First-principles data

* Ga2Rh2ScLa [P-3m1, #164], (10-10) slab, top layer half a plane of LaSc, then RhGa: DFT-r2SCAN tensile surface stress averaged over directions 1.2 N/m
* hafnium indium carbide MAX phase: DFT-r2SCAN formation energy -0.82 eV per atom